Simulation summary

A 2D slab of I3Sb was studied in GGA-PBE, where its mean distance to the nearest neighbour equals 3.058 Å, its height between the outermost atoms equals 3.575 Å, its lattice constant a equals 7.664 Å and its mean distance from Sb to its 6 nearest neighbours equals 3.058 Å. Within GGA-PBEsol, the tetragonal CrN5Nb4 (110) surface in I4/mmm, #139 (8.6 Å thick layer) (remark: not the ground state) is found to have a mean distance to the nearest neighbour of 2.100 Å, a distance between the film's outermost nuclei of 6.928 Å and a shortest distance between two atoms of 2.017 Å.